Calculated properties

Crystal & Theory & Remark & Result \\
\hline
amorphous Zr84La16 oxynitride with 22% N & r²SCAN & a learned potential made the glass & static k value 25.9 \\
amorphous Al-Y-O (cation ratio Al:Y = 64:36) & r2SCAN+rVV10 & a learned potential made the glass & mass per unit volume 3.961 g/cm3; elastic modulus (E) 122 GPa; average cation CN 5.13; average bond length d$_{avg}$ 2.026 Å; formation energy per atom (E$_{form}$) -3.46 eV/atom \\
amorphous barium silicon germanium oxide (Si/(Ba+Si+Ge) = 0.34, Ge/(Ba+Si+Ge) = 0.29) & r2SCAN+rVV10 & a learned potential made the glass & mass per unit volume 4.252 g/cm3; elastic modulus (E) 56.4 GPa; average cation CN 5.47; average bond length d$_{avg}$ 2.292 Å; formation energy per atom (E$_{form}$) -2.74 eV/atom \\
amorphous Si80Y20 oxide & r2SCAN with HSE06's shift & a learned potential made the glass & computed Tauc gap 6.65 eV; real part of the refractive index at 633 nm 1.593 \\
amorphous silicon calcium oxide (Si$_{0.81}$Ca$_{0.19}$O$_{1.81}$) & r²SCAN & a learned potential made the glass & static k value 5.21 \\
amorphous ITZO (In:Sn:Zn = 62:24:14) & r2SCAN with HSE06's shift & a learned potential made the glass & real part of the refractive index at 633 nm 2.145 \\
amorphous Al47Si24Hf21Zr8 oxide & r2SCAN with HSE06's shift & a learned potential made the glass & computed Tauc gap 5.67 eV; real part of the refractive index at 633 nm 1.780 \\
amorphous Sb-Se-Ge (34 at.% Se and 27 at.% Ge, balance Sb) & r2SCAN+rVV10 & a learned potential made the glass & mass per unit volume 5.332 g/cm3; elastic modulus (E) 26.9 GPa; mean coordination number ⟨r⟩ 3.01; average bond length d$_{avg}$ 2.634 Å; formation energy per atom (E$_{form}$) -0.0270 eV/atom \\
amorphous Te-S-Sb-Si (23 at.% S, 12 at.% Sb and 6 at.% Si, balance Te) & HSE & a learned potential made the glass & computed E$_{g}$ excluding tail states 1.48 eV \\
amorphous IGZO (In:Zn:Ga = 56:36:8) & r2SCAN with HSE06's shift & a learned potential made the glass & real part of the refractive index at 633 nm 2.133 \\
amorphous SiZrON (37.3 at.% Si, 2 at.% Zr, 24.9 at.% O and 35.8 at.% N) & r²SCAN & a learned potential made the glass & static k value 6.98 \\
amorphous titanium aluminum lanthanum oxide (Al/(Ti+Al+La) = 0.36, La/(Ti+Al+La) = 0.24) & r²SCAN & a learned potential made the glass & static k value 18.4 \\
amorphous silicon zinc aluminum oxide (Zn/(Si+Zn+Al) = 0.18, Al/(Si+Zn+Al) = 0.16) & r²SCAN & a learned potential made the glass & static k value 5.54 \\
amorphous HfAlZrON (20.8 at.% Hf, 15.6 at.% Al, 3.6 at.% Zr, 35.4 at.% O and 24.6 at.% N) & r²SCAN & a learned potential made the glass & static k value 16.8 \\
amorphous zinc indium silicon hafnium oxide (In/(Zn+In+Si+Hf) = 0.26, Si/(Zn+In+Si+Hf) = 0.26, Hf/(Zn+In+Si+Hf) = 0.13) & r2SCAN with HSE06's shift & a learned potential made the glass & real part of the refractive index at 633 nm 1.893 \\
amorphous Ge-Te-Si (37 at.% Te and 13 at.% Si, balance Ge) & r2SCAN+rVV10 & a learned potential made the glass & mass per unit volume 5.122 g/cm3; elastic modulus (E) 42.0 GPa; mean coordination number ⟨r⟩ 3.27; average bond length d$_{avg}$ 2.568 Å; formation energy per atom (E$_{form}$) 0.0993 eV/atom \\
amorphous titanium aluminum oxide (Al/(Ti+Al) = 0.47) & r2SCAN with HSE06's shift & a learned potential made the glass & computed Tauc gap 4.16 eV; real part of the refractive index at 633 nm 2.085 \\
amorphous silicon boron aluminum lanthanum oxide (B/(Si+B+Al+La) = 0.24, Al/(Si+B+Al+La) = 0.18, La/(Si+B+Al+La) = 0.17) & r2SCAN with HSE06's shift & a learned potential made the glass & real part of the refractive index at 633 nm 1.611 \\
amorphous aluminum zirconium magnesium hafnium oxide (Zr/(Al+Zr+Mg+Hf) = 0.25, Mg/(Al+Zr+Mg+Hf) = 0.22, Hf/(Al+Zr+Mg+Hf) = 0.09) & r²SCAN & a learned potential made the glass & static k value 14.5 \\
amorphous indium germanium zinc aluminum oxide (Ge/(In+Ge+Zn+Al) = 0.22, Zn/(In+Ge+Zn+Al) = 0.13, Al/(In+Ge+Zn+Al) = 0.12) & r2SCAN with HSE06's shift & a learned potential made the glass & real part of the refractive index at 633 nm 1.959 \\
amorphous C:H (44 at.% H, density 1.827 g/cm³) & r2SCAN+rVV10 & a learned potential made the glass & elastic modulus (E) 122 GPa; mean coordination number ⟨r⟩ 3.39; average bond length d$_{avg}$ 1.467 Å; formation energy per atom (E$_{form}$) 0.122 eV/atom; pressure (p) 7.8 GPa \\
amorphous silicon (density 2.378 g/cm³) & r2SCAN+rVV10 & a learned potential made the glass & elastic modulus (E) 128 GPa; mean coordination number ⟨r⟩ 4.01; average bond length d$_{avg}$ 2.344 Å; formation energy per atom (E$_{form}$) 0.234 eV/atom; pressure (p) 1.9 GPa \\
amorphous tantalum aluminum hafnium oxide (Ta$_{0.83}$Al$_{0.1}$Hf$_{0.07}$O$_{2.365}$) & r²SCAN & a learned potential made the glass & static k value 18.1 \\
amorphous Si47Zr24Al23Ti6 oxide & r2SCAN+rVV10 & a learned potential made the glass & mass per unit volume 3.267 g/cm3; elastic modulus (E) 88.9 GPa; average cation CN 4.67; average bond length d$_{avg}$ 1.837 Å; formation energy per atom (E$_{form}$) -3.17 eV/atom \\
amorphous In66Si22Ge12 oxide & r2SCAN with HSE06's shift & a learned potential made the glass & real part of the refractive index at 633 nm 1.919 \\
amorphous Se-Ge-Ga (31 at.% Ge and 28 at.% Ga, balance Se) & r2SCAN with HSE06's shift & a learned potential made the glass & real part of the refractive index at 1550 nm 3.538 \\
amorphous Se-As-Ge-Te (18 at.% As, 16 at.% Ge and 11 at.% Te, balance Se) & r2SCAN+rVV10 & a learned potential made the glass & mass per unit volume 4.502 g/cm3; elastic modulus (E) 16.8 GPa; mean coordination number ⟨r⟩ 2.51; average bond length d$_{avg}$ 2.441 Å; formation energy per atom (E$_{form}$) -0.0989 eV/atom \\
amorphous silicon aluminum calcium oxide (Al/(Si+Al+Ca) = 0.28, Ca/(Si+Al+Ca) = 0.17) & r2SCAN+rVV10 & a learned potential made the glass & mass per unit volume 2.609 g/cm3; elastic modulus (E) 75.9 GPa; average cation CN 4.41; average bond length d$_{avg}$ 1.853 Å; formation energy per atom (E$_{form}$) -3.11 eV/atom \\
amorphous hafnium zirconium aluminum niobium oxide (Zr/(Hf+Zr+Al+Nb) = 0.29, Al/(Hf+Zr+Al+Nb) = 0.2, Nb/(Hf+Zr+Al+Nb) = 0.16) & r2SCAN+rVV10 & a learned potential made the glass & mass per unit volume 6.477 g/cm3; elastic modulus (E) 130 GPa; average cation CN 6.09; average bond length d$_{avg}$ 2.058 Å; formation energy per atom (E$_{form}$) -3.45 eV/atom \\
amorphous silicon aluminum calcium oxide (Al/(Si+Al+Ca) = 0.37, Ca/(Si+Al+Ca) = 0.2) & r²SCAN & a learned potential made the glass & static k value 7.51 \\
amorphous Si48Al37Zr15 oxynitride with 33% N & r²SCAN & a learned potential made the glass & static k value 9.10 \\
amorphous tin zinc gallium indium oxide (Zn/(Sn+Zn+Ga+In) = 0.26, Ga/(Sn+Zn+Ga+In) = 0.11, In/(Sn+Zn+Ga+In) = 0.07) & r²SCAN & a learned potential made the glass & static k value 14.0 \\